Simulation summary

## Mn$_6$CoPt (space group P4/mmm, #123), Pt$_{Co}$[0], 32-atom host supercell, chemical potentials taken from the elemental phases
BEEF-vdW results
remark: doubtful: it includes the strain energy of another functional's geometry
E$_f$: -4.2 eV